Computed values

monoclinic SnCdK2S4 in C2, monoclinic, neutral K self-interstitial, 32-atom supercell, elemental reference states by DFT (LDA) (remark: doubtful: it includes the strain energy of another functional's geometry) -> ΔE_f -0.79 eV
Ge2Bi2STe4 in R3m, neutral Te vacancy (next to 3 Bi), 36-atom cell, from the pure elements by DFT (LDA) (remark: doubtful: it includes the strain energy of another functional's geometry) -> ΔE_f 1.37 eV
monoclinic Zn5Au7La in C2, monoclinic, neutral Au monovacancy (next to 6 Au, 2 La and 4 Zn), 26-atom supercell, elemental reference states by N12 (remark: doubtful: it includes the strain energy of another functional's geometry) -> ΔE_f 1.09 eV
hexagonal Bi3Ga3Y10 in P-62m, hexagonal, neutral Y monovacancy (next to 2 Bi, 3 Ga and 10 Y), 32-atom supercell, elemental reference states by DFT-PBEsol -> ΔE_f 3.33 eV
Y2Zn6Ge3 in P31m, neutral Ge vacancy, 33-atom cell, from the pure elements by DFT (r2SCAN) -> ΔE_f 1.45 eV
rhombohedral CdNa4As2 in R-3m, rhombohedral, neutral Na monovacancy (10-fold site), 28-atom supercell, elemental reference states by DFT-PBEsol -> ΔE_f 1.75 eV
hexagonal GaZr4GeC2 in P-6m2, hexagonal, neutral Ge monovacancy, 32-atom supercell, elemental reference states by DFT-PBEsol (remark: doubtful) -> ΔE_f 2.63 eV
tetragonal ZnCd6MgS8 in P-42m, tetragonal, neutral S monovacancy (next to 3 Cd and 1 Mg), 32-atom supercell, elemental reference states by MACE-MPA-0 (machine-learned potential) -> ΔE_f 2.81 eV
orthorhombic ZrLaNO2 in Pnma, orthorhombic, neutral O monovacancy, 40-atom supercell, elemental reference states by r²SCAN+D3(BJ) -> ΔE_f 6.86 eV
orthorhombic MoNbTa2S8 in Pmm2, orthorhombic, neutral S monovacancy (next to 2 Nb and 1 Ta), 24-atom supercell, elemental reference states by rVV10 -> ΔE_f 2.59 eV
Mg2Cd2S3Se in Cmmm, neutral Cd vacancy, 32-atom cell, from the pure elements by SevenNet-0 (machine-learned potential) -> ΔE_f 1.92 eV
tetragonal Cr2LaSi2C in P4/mmm, tetragonal, neutral Si on the Cr site, 24-atom supercell, elemental reference states by DFT (r2SCAN) (remark: doubtful: the cells may be in different spin or electronic states, so their differences needn't come from the stated change) -> ΔE_f 0.93 eV
orthorhombic Rh3Nb13 in Amm2, orthorhombic, neutral Nb monovacancy (site 7 of 7), Nb-rich limit, 32-atom supercell by SOGGA (remark: doubtful: it includes the strain energy of another functional's geometry) -> ΔE_f 3.33 eV
tetragonal PtRh2Mg in P4/mmm, tetragonal, neutral Rh monovacancy, 32-atom supercell, elemental reference states by hybrid DFT (HSE06) (remark: doubtful: it includes the strain energy of another functional's geometry) -> ΔE_f 1.71 eV
hexagonal MnMg15 in P-6m2, hexagonal, neutral Mg monovacancy (site 3 of 5), Mg-rich limit, 48-atom supercell by DFT-PBEsol -> ΔE_f 0.89 eV
trigonal Mo3TaS7Te in P3m1, trigonal, neutral Ta self-interstitial, 36-atom supercell, elemental reference states by hybrid DFT (HSE06) (remark: doubtful: it includes the strain energy of another functional's geometry) -> ΔE_f 1.64 eV
hexagonal Sn5Cu6Au in P-6m2, hexagonal, neutral Cu monovacancy (site 3 of 3), 36-atom supercell, elemental reference states by optB88-vdW (remark: doubtful: it includes the strain energy of another functional's geometry) -> ΔE_f -0.20 eV
monoclinic Al3GaN2As2 in Pm, monoclinic, neutral Al on the Ga site, 32-atom supercell, elemental reference states by DFT-PBEsol -> ΔE_f -0.96 eV
triclinic CrTi5C2N4 in P1, triclinic, neutral interstitial H atom, 24-atom supercell, elemental reference states by PET-OMat-S (machine-learned potential) -> ΔE_f 1.35 eV
rhombohedral VGaMn3Se8 in R3m, rhombohedral, neutral Se monovacancy (next to 1 Ga and 3 Mn), 26-atom supercell, elemental reference states by PET-OMat-S (machine-learned potential) -> ΔE_f 1.83 eV
Sr3MgCu3 in P21/m, neutral Sr vacancy (6-fold site), 28-atom cell, from the pure elements by DFT (r2SCAN) -> ΔE_f 1.73 eV
trigonal Pb6SSe2Te3 in P3m1, trigonal, neutral Se on the Te site (site 1 of 3), 36-atom supercell, elemental reference states by r²SCAN+rVV10+SOC (remark: doubtful: it includes the strain energy of another functional's geometry) -> ΔE_f -0.27 eV
Mg2PbMnO6 in R3, neutral Mg vacancy (site 2 of 2), 40-atom cell, from the pure elements by hybrid DFT (HSE06) (remark: doubtful: it includes the strain energy of another functional's geometry) -> ΔE_f 9.69 eV
monoclinic AgAu2Pd6 in C2/m, monoclinic, neutral Au monovacancy, 36-atom supercell, elemental reference states by N12 (remark: doubtful: it includes the strain energy of another functional's geometry) -> ΔE_f 1.91 eV
monoclinic Ni5PtGeSi5 in Pm, monoclinic, neutral Pt on the Ni site (next to 1 Ge and 5 Si), 24-atom supercell, elemental reference states by r²SCAN+rVV10 -> ΔE_f -0.21 eV
orthorhombic Ni6PtMn5 in Pmmm, orthorhombic, neutral Ni monovacancy (next to 6 Mn, 4 Ni and 2 Pt), 24-atom supercell, elemental reference states by DFT (r2SCAN) (remark: doubtful: it relaxed to a cell whose proportions differ from the given one's by over 8%) -> ΔE_f 1.08 eV
hexagonal PuCl3 in P63/m, hexagonal, neutral Pu monovacancy, Pu-rich limit, 24-atom supercell by DFT (r2SCAN) (remark: doubtful: it includes the strain energy of another functional's geometry) -> ΔE_f 6.89 eV
Sr3Ga2As4 in C2/c, neutral As vacancy (site 2 of 2), 36-atom cell, from the pure elements by r²SCAN+D3(BJ) (remark: doubtful: it includes the strain energy of another functional's geometry) -> ΔE_f 2.78 eV
monoclinic H2Ti6O13 in C2/m, monoclinic, neutral O monovacancy (site 6 of 7), 42-atom supercell, elemental reference states by r²SCAN+D3(BJ) (remark: doubtful: it includes the strain energy of another functional's geometry) -> ΔE_f 5.71 eV
AgGa4Al3 in P-1, neutral Al vacancy (12-fold site), 32-atom cell, from the pure elements by DFT (r2SCAN) (remark: doubtful) -> ΔE_f 0.11 eV
MgCd2HgS4 in Pm, neutral Hg interstitial, 32-atom cell, from the pure elements by PET-OMAD-S (machine-learned potential) -> ΔE_f 2.00 eV
monoclinic Sn4Ag in C2/m, monoclinic, neutral Ag monovacancy, Sn-rich limit, 30-atom supercell by PET-MAD-S 1.6 (machine-learned potential) -> ΔE_f 1.02 eV